Simulation summary

We ran r2SCAN+D3(BJ) on orthorhombic Nb10 O3 Se1 (space group Amm2, orthorhombic) (remark: doubtful) and found that its electronic DOS in a window of about ±0.4 eV centered on the Fermi energy is 0.668 states/eV per atom.
When orthorhombic Ce2 Ni2 Sn1 (space group Immm, orthorhombic) is calculated with r2SCAN, the electronic DOS in a window of about ±0.2 eV centered on the Fermi energy is 1.448 states/eV per atom, the spin polarisation in the vicinity of the Fermi level is 63.35 % and the highest spin moment of any atom is 0.721 Bohr magnetons.